DFT results

Calculations on a Cl atom (in ClTi; bonded to Ti, and to Mo of the surface) of the adsorbed product of the step TiCl2* → TiCl* + Cl* (earlier: TiCl4 dissociates at its bond to Cl, then the fragment gives Cl to the face) on clean (110) surface of molybdenum (θ = 0.89 nm⁻²) with r2SCAN ΔSCF on r2SCAN+rVV10 geometries (remark: its lab check passed, but had no case like this; the product may have lower forms) yield a Cl 2p3/2 core-level binding energy (CLBE, Fermi-level reference, aligned to one measured peak) of 198.92 eV.
With r2SCAN+rVV10, we obtain for a Hf atom (bonded to 3 N and 5 C) of intact adsorbed HfCp(NMe2)3 on clean (0001) surface of ruthenium (θ = 0.99 nm⁻²) a Hf–N bond length of 2.17 Å, a shortest Hf-C bond distance of 2.63 Å, a maximum bond distance r_max(Hf–C) of 2.66 Å and a vertical position with respect to the top non-H surface atom prior to adsorption of 2.7 Å.
With ωB97M-V//PBE0-D3(BJ), we obtain for the gas-phase reaction BMe3 + H2S → BMe2(SH) + CH4 (remark: not checked against measurements; the barrier from the reactants' complex may be much higher) a one-step activation enthalpy at 298 K relative to the separated reactants of 95.3 kJ mol⁻¹, an activation Gibbs energy ΔG‡ at 298 K and 1 bar for a single step, with separated reactants as the zero of energy of 145 kJ mol⁻¹, an activation Gibbs energy ΔG‡ at 500 K and 1 bar for a single step, with separated reactants as the zero of energy of 177 kJ mol⁻¹ and an activation Gibbs energy ΔG‡ at 700 K and 1 bar for a single step, with separated reactants as the zero of energy of 207 kJ mol⁻¹.
With PW6B95-D3(BJ)//ωB97X-D3(BJ), we obtain for the gas-phase reaction Hf(CH3O)(MeCp)2(CH3) + SiH3OH → Hf(OSiH3)(CH3O)(MeCp)2 + CH4 (second reactant: a molecular model of a lone silanol, in its smallest model; surface modeled: silica) (remark: not checked against measurements) a Δ‡H at 298 K (singlet PES, referenced to separated reactants) of 18.2 kJ mol⁻¹.
With PBEsol on HSE06 geometries, we obtain for interstitial Ru in diamond cubic Si (Fd-3m) (charge -1, spin 1/2, about D2d symmetry, nucleus: Ru with 10 Si at 2.44 to 2.73 Å, part of the defect and with the most spin) (remark: transition-metal guests' couplings missed their lab check; the orbital term is left out, and may be large) a ¹⁰¹Ru isotropic hyperfine constant of 22.7 MHz and an axial component b of the ¹⁰¹Ru hyperfine tensor (A∥ = A_iso + 2b) of 10.1 MHz.
Calculations on the carbon–arsenic complex (C_O–As_Si) in alpha-quartz silicon dioxide (charge 0, spin 1/2, about C1 symmetry, nucleus: Si with 4 O at 1.60 to 1.64 Å, 2.81 Å from the atom with the most spin) with r2SCAN on HSE06 geometries yield an atomic spin population (Voronoi partitioning) of 0.015 electrons.
Calculations on the gas-phase ligand-exchange reaction MoO2Br2 + AlCl3 → MoO2BrCl + AlBrCl2 with CCSD(T)//ωB97X-D3(BJ) (remark: not checked against measurements) yield an enthalpy of reaction at 298 K of 8.4 kJ mol⁻¹.
Calculations on the reaction CH3CH(CH2)CH3* → CH3CH(CH)CH3* + H* on Al-terminated γ-TiAl(110) with optB88-vdW//rev-vdW-DF2 (remark: the same calculation in rev-vdW-DF2 missed its lab check) yield an energy barrier for the surface reaction from the adsorbed initial state of 0.92 eV.
With r2SCAN+rVV10, we obtain for the reaction Ru(dmbd)(CO)3 → Ru(CO)3* + dmbd* (Ru(dmbd)(CO)3 = tricarbonyl(2,3-dimethylbutadiene)ruthenium) at a full inhibitor layer of pyridine (bound by pyridine → C5H4N* + ½ H2; 4.5 per nm²) on clean (100)-oriented TiN surface (1.78 nm² supercell) (remark: not checked against measurements; from a constrained structure, not a true saddle; its electronic state is in doubt) an activation barrier from the adsorbed state of 5.92 eV.
Calculations on an O atom (bonded to 2 In and 1 Ga; 2.19 Å from the defect) at an O vacancy holding one H (charge -1; as H on metal; the missing O was bonded to 4 In; nearest metals In at 2.0 Å, In at 2.1 Å, In at 2.2 Å, In at 2.8 Å and Ga at 3.3 Å) in In-Ga-O in the amorphous phase (In:Ga at. ratio 1:2) with HSE06 on r2SCAN geometries (remark: such values missed their lab check; a learned potential made the glass; metals trap two of the electrons, and in HSE06 such forms are almost never as stable as charge +1) yield a ¹⁷O C_Q of 5.56 MHz.
Calculations on a Zn atom (bonded to 3 O; to 4 O without the defect; 2.67 Å from the defect) at an O vacancy holding one H (charge +1; as H on metal; the missing O was bonded to 2 Ga and 2 Zn; nearest metals Ga at 1.8 Å, Zn at 2.0 Å, Ga at 2.5 Å, Zn at 2.7 Å and Zn at 2.9 Å) in Ga-Zn-O in the amorphous phase (Ga:Zn at. ratio 1:1) with r2SCAN (remark: such values missed their lab check; a learned potential made the glass) yield a QCC C_Q for Zn-67 of 50.4 MHz and an asymmetry η_Q of the quadrupole coupling tensor of 0.31.
With B3LYP-D4/C-PCM, we obtain for the first transition state in the aqueous cleavage of the Si-N bond of Si(OH)2-NH in the ring Si(OH)2NH(SiH2NH)3 (a cluster model of silicon nitride) by H3PO4 (3 further explicit waters, etchant at 1 mol/L, associative path; at this point: Si-O forms) a Si-N bond distance (bond to the leaving group) of 1.876 Å, a magnitude of the imaginary vibrational frequency of 85 cm^-1, a forming Si–O bond distance of 2.468 Å and an angle between the incoming and leaving groups at the reaction center of 174 °.
With LAK on r2SCAN geometries, we obtain for an In atom (bonded to 5 O at 2.05 to 2.20 Å) in low-density a-InGaZnO4 (ρ = 4.75 g/cm³) (defect-free, melt-quenched sample 7) (remark: such values missed their lab check, which had only other elements; a learned potential made the glass) a C_Q(¹¹⁵In) of 357 MHz.
Calculations on a silicon dangling bond back-bonded to three oxygen atoms near the interface of SiO2 with Si0.5Ge0.5(001) coherently strained to Si (3.6 Å into the amorphous SiO2 from interface 2, total charge 0, reaction: Si• + H2O → Si-OH + H) with HISS (remark: one path at one site in one model; an end point may not be fully relaxed; more than one step, with one saddle converged; the path dips below its end; not checked against measurements) yield an activation energy for the reverse reaction, E_a,r of 1.00 eV.
Calculations on the reaction BH3* → BH2* + H* on Rh(111) precovered with 7.0 Cl per nm² (1.01 nm² cell) with harmonic transition-state theory on RPBE//rev-vdW-DF2 yield a log10 of the reverse reaction rate per site in s⁻¹ at unit coverages and 300 °C of 10.4.
With HSE06 (partly with r2SCAN force constants) + T-matrix and Boltzmann transport, we obtain for Mg on Ga's site in zinc-blende GaAs (F-43m) (charge -1, no free-carrier scattering, 1e20 defects/cm³) (remark: the same calculation in r2SCAN missed its lab check on dopants that give free carriers; the defect's scattering is probably a little low) a reduction in lattice thermal conductivity at 300 K of 27 % and an additional thermal resistivity at 300 K of 8.1 m K/kW.